Computed values

Crystal	Case	Theory	Remark	TS imaginary frequency (lower bound) [cm-1]
amorphous SiO2 functionalized with Si-CH3 at 4.1 groups per nm²	etch step (*O)3Si(CH3) + HF(g) + NH3(g) → (*O)3SiF + CH4(g) + NH3(g) (HF replacing CH3, with NH3 as the proton's relay), at the Si atom initially coordinated to three O at 1.62, 1.64 and 1.67 Å and one C at 1.85 Å, breaking the 1.85 Å bond, 1.45 nm² supercell	r2SCAN+rVV10	one patch of a glass that a learned potential made; one site of one small amorphous model	1105
(2×1) dimer reconstruction of silicon (100) bearing one chemisorbed hydrogen atom on each dimer atom	reaction Si-H* + SiMe3(NHSiMe3) → Si-SiMe3* + SiMe3(NH2) (ligand exchange on a hydrogen-ended surface), simulation cell of area 1.18 nm²	r2SCAN+rVV10	so low a frequency is only rough	73